Computed values

Within PBE+D3(BJ), an ultrathin sheet of titanium(IV) sulfide (TiS$_2$) (space group P-3m1, trigonal) (5L) is found to have an energy of cleavage of 0.57 J/m².

Within PET-OMat-S+D3(BJ) (machine-learned potential), a sheet of BiSbSe2Te (space group R3m) (1 layer) is found to have an energy of cleavage of 0.39 J/m².

An ultrathin sheet of molybdenum diselenide (MoSe$_2$) (space group P2$_1$/m, monoclinic) (2L) was studied in LDA, where its energy of cleavage equals 0.23 J/m².

An ultrathin sheet of SbScSe$_2$Te (space group R3m, rhombohedral) (2L) was studied in PBE+D3(BJ), where its energy of cleavage equals 0.56 J/m².

An ultrathin sheet of WSSe (space group P-3m1, trigonal) (5L) was studied in PBE+D3(BJ), where its energy of cleavage equals 0.60 J/m².

A sheet of Hf2ZrS6 (space group C2/m) (1 layer) was studied in PBE+D3(BJ), where its energy of cleavage equals 0.40 J/m².

An ultrathin sheet of CaH$_4$CdO$_4$ (space group P2/m, monoclinic) (3L) was studied in PBE+D3(BJ), where its energy of cleavage equals 0.50 J/m².

Within rev-vdW-DF2, an ultrathin sheet of orthorhombic germanium monosulfide (2L) (remark: doubtful) is found to have an energy of cleavage of 0.52 J/m².

An ultrathin sheet of cadmium tin sulfide (CdSnS$_2$) (space group R3m, rhombohedral) (3L) was studied in PET-OMat-S+D3(BJ) (machine-learned potential), where its energy of cleavage equals 0.33 J/m².

An ultrathin sheet of Ge$_2$NBr (space group Pmn2$_1$, orthorhombic) (1L) was studied in LDA, where its energy of cleavage equals 0.19 J/m².

An ultrathin sheet of ordered HfNCl$_{0.5}$Br$_{0.5}$ (space group R3m, rhombohedral) (1L) was studied in PBE+D3(BJ), where its energy of cleavage equals 0.30 J/m².

Within SevenNet-0+D3(BJ) (machine-learned potential), a sheet of H3OF (space group Pnma) (2 layers) is found to have an energy of cleavage of 0.23 J/m².

Within PBE+D3(BJ), an ultrathin sheet of TiSSe (space group R3m, rhombohedral) (2L) is found to have an energy of cleavage of 0.49 J/m².

An ultrathin sheet of 1T-hafnium disulphide (space group P-3m1, trigonal) (5L) was studied in PBE+D3(BJ), where its energy of cleavage equals 0.43 J/m².

An ultrathin sheet of MoSSe (space group Pm, monoclinic) (1L) was studied in PBE+D3(BJ), where its energy of cleavage equals 0.56 J/m².

An ultrathin sheet of ordered Sn$_{0.5}$Ge$_{0.5}$S (space group Pmc2$_1$, orthorhombic) (3L) was studied in LDA, where its energy of cleavage equals 0.57 J/m².

An ultrathin sheet of BiSbI$_6$ (space group P312, trigonal) (1L) was studied in MACE-MPA-0+D3(BJ) (machine-learned potential), where its energy of cleavage equals 0.19 J/m².

Within PBE+D3(BJ), a 2D sheet of WMo2ReS8 (space group Pm, no. 6) (N = 2 layers) is found to have an energy of cleavage of 0.60 J/m².

An ultrathin sheet of ZrSSe (space group P3m1, trigonal) (3L) was studied in PET-MAD-S 1.6+D3(BJ) (machine-learned potential), where its energy of cleavage equals 0.36 J/m².

Within PBE+D3(BJ), a sheet of BiSbSeTe2 (space group R3m) (2 layers) is found to have an energy of cleavage of 0.45 J/m².

An ultrathin sheet of delta-gallium(II) selenide (space group P6$_3$mc, hexagonal) (1L) was studied in r2SCAN+D3(BJ), where its energy of cleavage equals 0.26 J/m².

Within MACE-MPA-0+D3(BJ) (machine-learned potential), a sheet of LiSbSe2 (space group P4/nmm) (1 layer) is found to have an energy of cleavage of 0.65 J/m².

Within PBE+D3(BJ), an ultrathin sheet of TaAsBr (space group R3m, rhombohedral) (4L) is found to have an energy of cleavage of 0.66 J/m².

Within PBE+D3(BJ), an ultrathin sheet of ordered W$_{0.5}$Mo$_{0.5}$SSe (space group Pm, monoclinic) (1L) is found to have an energy of cleavage of 0.58 J/m².

An ultrathin sheet of zirconium tin sulfide (ZrSnS$_4$) (space group P2/m, monoclinic) (2L) was studied in CHGNet 0.3.0+D3(BJ) (machine-learned potential), where its energy of cleavage equals 0.42 J/m².

Within LDA, an ultrathin sheet of indium gallium sulfide (In$_2$GaS$_4$) (space group P3m1, trigonal) (2L) is found to have an energy of cleavage of 0.29 J/m².

An ultrathin sheet of Sr$_2$CuO$_2$I$_2$ (space group I4/mmm, tetragonal) (1L) was studied in PBE+D3(BJ), where its energy of cleavage equals 0.33 J/m².

A sheet of 4H-CdI2 (space group P63mc) (2 layers) was studied in LDA, where its energy of cleavage equals 0.13 J/m².

An ultrathin sheet of CdCl2-type cobalt(II) chloride (2L) was studied in rev-vdW-DF2, where its energy of cleavage equals 0.24 J/m².

A sheet of monoclinic InSe (space group C2/m) (2 layers) was studied in SevenNet-l3i5+D3(BJ) (machine-learned potential), where its energy of cleavage equals 0.47 J/m².

An ultrathin sheet of 3R-molybdenum disulphide (3L) was studied in rVV10, where its energy of cleavage equals 0.50 J/m².

Within PBE, an ultrathin sheet of ordered WS$_{1.5}$Se$_{0.5}$ (space group Cm, monoclinic) (1L) (remark: doubtful: it includes the strain energy of another functional's geometry) is found to have an energy of cleavage of -0.09 J/m².